r2SCAN meta-GGA run on GdAg2Si2 (space group I4/mmm), (112) surface, ending in Si over GdAg2 finished: work function = 4.29 eV
r2SCAN meta-GGA run on SrRu2Zn2B (space group P4/mmm), (001) surface, ending in Zn over Ru2B finished: work function = 4.04 eV